Calculated properties

trigonal Bi4As2Se3 (space group No. 164) was studied in DSH, where its calculated direct gap Eg,dir equals 0.573 eV.

A15 Ta3Sn (-1.5% strain along the [111] axis, no transverse cell relaxation) was studied in r2SCAN, where its avg. NN distance rNN equals 2.711 Å, its minimum first-shell distance around Sn equals 2.938 Å and its longest Sn–X distance (X = first-shell neighbor) equals 2.952 Å.

tetragonal ordered CsNa0.5Li0.5Te (space group No. 115) was studied in r2SCAN+D3(BJ), where its ε∞ (isotropic average) equals 4.063, its n∞ (orientational average) equals 2.016 and its birefringence (ne − no) equals -0.054.

Within HISS, tetragonal ordered Mg0.5Cd0.5SiP2 (space group No. 82) (under biaxial strain of +2.4% in the (001) plane) is found to have a volume of 21.1 Å³ per atom.